Computed values

amorphous InGaZnO4 (cooled at 270 K/ps), random atom, defect-free | HSE06 ΔSCF on r²SCAN geometries (remark: not checked against measurements; a learned potential made the glass) | average Ga 2p chemical shift from the mean gallium binding energy in the defect-free film (16 sites) 0.07 eV | Ga 2p chemical shift with respect to the average Ga 2p binding energy in the defect-free film, lowest of 16 sites -0.38 eV | Ga 2p BE shift vs. the defect-free film's Ga mean (highest of 16 sites) 0.60 eV | site-to-site variation (1σ) in the Ga 2p core-level shift across 16 sites 0.25 eV | average Ga 2p chemical shift for gallium bonded to 4 O (10 sites, relative to the mean gallium binding energy in the defect-free film) 0.13 eV | average Ga 2p chemical shift for gallium bonded to 5 O (6 sites, relative to the mean gallium binding energy in the defect-free film) -0.02 eV